r2SCAN gives the strontium magnesium platinum arsenide Sr<sub>2</sub>MgPt<sub>4</sub>As<sub>3</sub> in P-4m2 a Pt–As nearest-neighbor distance of 2.48 angstrom, a Mg–Pt nearest-neighbor distance of 2.61 angstrom and a Sr–As nearest-neighbor distance of 3.32 angstrom.
r2SCAN+rVV10 predicts that C<sub>12</sub>H<sub>11</sub>N<sub>3</sub>O<sub>2</sub> in P-1 has a H–N nearest-neighbor distance of 1.04 angstrom, a C–H nearest-neighbor distance of 1.08 angstrom, a C–O nearest-neighbor distance of 1.24 angstrom, a C–N nearest-neighbor distance of 1.29 angstrom and a shortest C–C bond length of 1.38 angstrom.
r2SCAN gives the strontium europium vanadium oxide Sr<sub>2</sub>EuV<sub>2</sub>O<sub>8</sub> in R-3m a V–O nearest-neighbor distance of 1.69 angstrom, a Sr–O nearest-neighbor distance of 2.39 angstrom and a Eu–O nearest-neighbor distance of 2.58 angstrom.
r2SCAN gives Ti3Pd4Si4 in Immm a Pd–Si nearest-neighbor distance of 2.33 angstrom and a Ti–Si nearest-neighbor distance of 2.72 angstrom.
r2SCAN+rVV10 gives the yttrium bismuth antimonide Y<sub>5</sub>Bi<sub>2</sub>Sb<sub>2</sub> in Cmce an Y–Sb nearest-neighbor distance of 3.08 angstrom and an Y–Bi nearest-neighbor distance of 3.11 angstrom.
r2SCAN predicts that the palladium silicide Pd<sub>3</sub>Si in C2/m has a Pd–Si nearest-neighbor distance of 2.33 angstrom.
r2SCAN gives MgGa<sub>2</sub> intermetallic in P6/mmm a shortest Ga–Ga bond length of 2.62 angstrom and a Mg–Ga nearest-neighbor distance of 3.03 angstrom.
r2SCAN predicts that ZrRh<sub>6</sub>Ga<sub>5</sub> intermetallic in Cmmm has a Rh–Ga nearest-neighbor distance of 2.57 angstrom and a Zr–Rh nearest-neighbor distance of 2.71 angstrom.
r2SCAN gives CaRh<sub>3</sub>Ga<sub>2</sub> intermetallic in P6/mmm a Rh–Ga nearest-neighbor distance of 2.49 angstrom and a Ca–Ga nearest-neighbor distance of 3.23 angstrom.
r2SCAN gives Ru<sub>2</sub>HfSn intermetallic in P4/mmm a Ru–Hf nearest-neighbor distance of 2.77 angstrom and a Ru–Sn nearest-neighbor distance of 2.77 angstrom.
r2SCAN gives Sc2HfAg in P4/mmm a Sc–Ag nearest-neighbor distance of 3.00 angstrom and a Sc–Hf nearest-neighbor distance of 3.18 angstrom.
r2SCAN+rVV10 predicts that C20H28AuS6 in P-1 has a C–H nearest-neighbor distance of 1.09 angstrom, a shortest C–C bond length of 1.38 angstrom, a C–S nearest-neighbor distance of 1.71 angstrom and an Au–S nearest-neighbor distance of 2.31 angstrom.
r2SCAN gives Sc<sub>2</sub>SiP in Cmcm a shortest Si–Si bond length of 2.46 angstrom and a Sc–P nearest-neighbor distance of 2.53 angstrom.
r2SCAN gives the hafnium manganese phosphide Hf<sub>2</sub>Mn<sub>12</sub>P<sub>7</sub> in P-6 a Mn–P nearest-neighbor distance of 2.28 angstrom and a Hf–P nearest-neighbor distance of 2.74 angstrom.
r2SCAN+rVV10 predicts that Ba<sub>2</sub>CaPd<sub>4</sub>Bi<sub>3</sub> intermetallic in P-4m2 has a Pd–Bi nearest-neighbor distance of 2.73 angstrom, a Ca–Pd nearest-neighbor distance of 2.86 angstrom and a Ba–Pd nearest-neighbor distance of 3.55 angstrom.
r2SCAN+rVV10 gives the thallium bismuth zinc chloride TlBiZnCl<sub>6</sub> in P-31c a Zn–Cl nearest-neighbor distance of 2.47 angstrom, a Bi–Cl nearest-neighbor distance of 2.72 angstrom and a Tl–Cl nearest-neighbor distance of 3.15 angstrom.
r2SCAN gives Cu8Au2Si in C2/m a Cu–Si nearest-neighbor distance of 2.47 angstrom, a shortest Cu–Cu bond length of 2.48 angstrom and a Cu–Au nearest-neighbor distance of 2.60 angstrom.
r2SCAN gives MgTiSn<sub>4</sub> intermetallic in I4/mcm a Mg–Ti nearest-neighbor distance of 2.93 angstrom and a Ti–Sn nearest-neighbor distance of 2.93 angstrom.
r2SCAN+U+rVV10 predicts that TlCrSnBr6 in P312 has a Cr–Br nearest-neighbor distance of 2.53 angstrom, a Sn–Br nearest-neighbor distance of 2.96 angstrom and a Tl–Br nearest-neighbor distance of 3.24 angstrom.
r2SCAN predicts that BaY<sub>2</sub>Ag<sub>3</sub> intermetallic in P4/mmm has an Y–Ag nearest-neighbor distance of 3.05 angstrom and a Ba–Ag nearest-neighbor distance of 3.58 angstrom.
r2SCAN+rVV10 gives the lanthanum palladium telluride La<sub>5</sub>PdTe<sub>2</sub> in Pbam a La–Pd nearest-neighbor distance of 2.87 angstrom and a La–Te nearest-neighbor distance of 3.32 angstrom.
r2SCAN+U gives Ca<sub>3</sub>Cu<sub>3</sub>P<sub>4</sub>O<sub>16</sub> in P2<sub>1</sub>/c a P–O nearest-neighbor distance of 1.51 angstrom, a Cu–O nearest-neighbor distance of 1.90 angstrom and a Ca–O nearest-neighbor distance of 2.28 angstrom.
r2SCAN gives the sodium zinc fluoride Na<sub>2</sub>Zn<sub>3</sub>F<sub>8</sub> in C2/m a Zn–F nearest-neighbor distance of 1.99 angstrom and a Na–F nearest-neighbor distance of 2.25 angstrom.
r2SCAN gives Zr<sub>6</sub>FeNi intermetallic in Amm2 a Zr–Ni nearest-neighbor distance of 2.61 angstrom and a Zr–Fe nearest-neighbor distance of 2.62 angstrom.
r2SCAN predicts that Y<sub>5</sub>AuZn<sub>4</sub> intermetallic in P4/mmm has an Y–Zn nearest-neighbor distance of 3.06 angstrom and an Y–Au nearest-neighbor distance of 3.09 angstrom.
r2SCAN+rVV10 gives the nickel telluride Ni<sub>2</sub>Te<sub>3</sub> in R-3m a Ni–Te nearest-neighbor distance of 2.51 angstrom.
r2SCAN+U gives the plutonium titanium fluoride Pu<sub>2</sub>TiF<sub>8</sub> in C2/m a Ti–F nearest-neighbor distance of 1.96 angstrom and a Pu–F nearest-neighbor distance of 2.29 angstrom.
r2SCAN predicts that ZrMnAl<sub>5</sub> intermetallic in P4/mmm has a Mn–Al nearest-neighbor distance of 2.47 angstrom, a shortest Al–Al bond length of 2.64 angstrom and a Zr–Al nearest-neighbor distance of 2.92 angstrom.
r2SCAN predicts that the niobium rhodium germanide NbRhGe in F-43m has a Nb–Rh nearest-neighbor distance of 2.57 angstrom and a Rh–Ge nearest-neighbor distance of 2.57 angstrom.
r2SCAN+rVV10 gives C<sub>12</sub>H<sub>11</sub>N<sub>5</sub>O<sub>2</sub>S in P-1 a H–N nearest-neighbor distance of 1.06 angstrom, a C–H nearest-neighbor distance of 1.08 angstrom, a C–N nearest-neighbor distance of 1.29 angstrom, a shortest N–N bond length of 1.31 angstrom, a C–O nearest-neighbor distance of 1.35 angstrom and a shortest C–C bond length of 1.38 angstrom.
r2SCAN predicts that the sodium gadolinium iron hydride NaGdFeH<sub>6</sub> in F-43m has a Fe–H nearest-neighbor distance of 1.58 angstrom, a Gd–H nearest-neighbor distance of 2.42 angstrom and a Na–H nearest-neighbor distance of 2.42 angstrom.
r2SCAN+rVV10 gives C<sub>8</sub>H<sub>6</sub>N<sub>2</sub>S<sub>6</sub> in P2<sub>1</sub>/c a C–H nearest-neighbor distance of 1.09 angstrom, a C–N nearest-neighbor distance of 1.37 angstrom, a shortest C–C bond length of 1.38 angstrom and a C–S nearest-neighbor distance of 1.64 angstrom.